DFT results

1. monoclinic Ge4SeTe3 (Cm, monoclinic): HSE06 theoretical band gap 0.62 eV
2. monoclinic SnSiO4 (Cc, monoclinic): LDA (remark: doubtful: it relaxed to a cell whose proportions differ from the given one's by over 8%) volume 14.8 Å³/atom
3. trigonal calcium scandium gold germanide (CaScAu2Ge2) (P-3m1, trigonal): SCAN (remark: doubtful: it includes the strain energy of another functional's geometry) formation energy -0.90 eV/atom
4. monoclinic calcium copper silicide (CaCu3Si2) (C2/m, monoclinic): r2SCAN formation energy -0.30 eV/atom